compound & space group & method & result \\
\hline
CuO$_{5}$Se & P2$_{1}$/c & HSE06 & highest Cu on-site moment magnitude within atom-centered spheres 0.76 μ_B; highest O on-site moment magnitude within atom-centered spheres 0.56 μ_B \\
V$_{2}$Br$_{5}$Cl & P1 & HSE06 & highest V on-site moment magnitude within atom-centered spheres 1.77 μ_B \\